Q: What does LDA give for the (110) surface of TaFe (space group Pm-3m) (thickness t = 6.4 Å)?
A: The calculated energy band gap is 0.00 eV.

Task: estimate the HSE12s result for a neutral W vacancy (V_W) in WPt6Ag (space group P4/mmm) (32 atoms/cell).
Answer: density of states N(E) averaged over approximately EF ± 0.4 eV 0.648 states/eV per atom

Task: estimate the PBEsol result for substitutional F on the O site (F_O) (site 1 of 3) in CaHfGeO5 (space group C2/c) (site fraction 1/20).
Answer: substitution energy E_sub 0.85 eV

Task: estimate the r2SCAN result for LaCoC2 (space group Cc).
Answer: formation energy -0.37 eV atom⁻¹

Q: What does r2SCAN give for the (010) surface of Bi3InSe6 (space group P21/m) (thickness t = 6.2 Å)?
A: The electron affinity is 4.33 eV.

Task: estimate the PBEsol result for substitutional Si on the Ge site (Si_Ge) (next to 2 Ge and 8 Hf) in Hf4MoGe3 (space group C2/c) (site fraction 1/12).
Answer: density of states N(E) averaged over approximately EF ± 0.4 eV 0.548 states/eV per atom

Q: What does OFR2 give for ordered Ta0.4375Nb0.5625 (space group Pm-3m)?
A: The density of states N(E) averaged over approximately EF ± 0.4 eV is 1.434 states/eV per atom.

Task: estimate the PBEsol result for the (110) surface of Ru4Ni (space group Immm) (thickness t = 8.6 Å).
Answer: density of states N(E) averaged over approximately EF ± 0.2 eV 1.405 states/eV per atom